rhombohedral Sr$_2$PI (R$\bar{3}$m), on the lattice of Ca2PI / HSE06@PBE / calculated band gap 1.75 eV
6H-carborundum, +1.6% uniaxial strain along [0001], other dimensions held / PBE0@PBE / calculated band gap 3.50 eV [observed: unstrained SiC (6H, P63mc): band gap = 3.0 eV (indirect)]
tetragonal ZrTiN$_2$ (P4/mmm) / GGA-PBEsol / density of electronic states g(E) within roughly 0.4 eV on either side of the Fermi level 0.420 states/eV per atom / G$_H$ 173.1 GPa / VRH-averaged elastic modulus E 429.5 GPa / highest phonon frequency at q = 0 for the cell used in the calculation 581.3 cm-1 / excess enthalpy over a mechanical mixture of Fm$\bar{3}$m TiN and Fm$\bar{3}$m ZrN 82.92 meV atom⁻¹ / Hill-averaged Poisson ratio 0.241
rhombohedral NbTaC$_2$ (R$\bar{3}$m) / GGA-PBEsol / volume 11.0 Å3/atom